DFT results

Crystal & Case & Functional & Remark & Result \\
\hline
centrosymmetric orthorhombic (Pbcn) HfO$_{2}$ with Ga dopants on 18.8% of the metal sites and dopant-compensating vacancies on 4.69% of the O sites & fully relaxed Hf$_{26}$Ga$_{6}$O$_{61}$ supercell, one special quasi-random structure & HSE06 on r2SCAN+rVV10 geometries & not checked against measurements & energy relative to the polar Pca21 phase -31.2 meV per formula unit \\
[IrCl4(H2O)2] in water & octahedral, doublet & ωB97M-V/SMD//B3LYP-D4 with no outer waters & - & HOMO energy -9.845 eV; LUMO energy (may be a diffuse state) -3.166 eV; continuum solvation energy -111.6 kJ/mol; dipole moment 10.54 D \\